Formula  System  Theory  Remark  Shortest adsorbate-surface Ru-Ru bond length [Å]  Shortest O–Ru bond length between adsorbate and surface [Å]  d_max(Ru-O) within the adsorbate [Å]
RuO4 adsorbed on Ru(0001) with a precoverage of 7.9 CO nm⁻²  lateral cell area: 1.02 nm²  rev-vdW-DF2  a bond is so stretched that an adsorbate may be little more than its pieces; an adsorbed state may be short-lived; it may split as it lands; a ligand has nearly left the adsorbed molecule  2.48  1.98  2.35